Simulation summary

PbLaFeSnO$_{6}$ [Pc, #7] was studied in hybrid DFT (HSE06) (remark: not the ground state), where its computed bandgap energy equals 2.79 eV.
Cs$_{2}$YScTe$_{4}$ [P-3m1, #164] was studied in rSCAN, where its computed bandgap energy equals 1.39 eV.
Within GAM, CdHg$_{2}$S$_{3}$ [Cc, #9] is found to have a computed bandgap energy of 0.28 eV.
Within GW (G0W0@PBE), CO2 [P42/mnm] (at 4 GPa) is found to have a computed bandgap energy of 10.14 eV.